{"compound": "Ge3 La2 Ni1 Pd3 Zn3", "space_group": "No. 156", "method": "DFT (PBE)", "remark": "doubtful: it includes the strain energy of another functional's geometry", "mixing enthalpy with respect to P6/mmm La2Pd4Zn3Ge3 and P6/mmm La2Ni4Zn3Ge3 [meV atom⁻¹]": 9.009}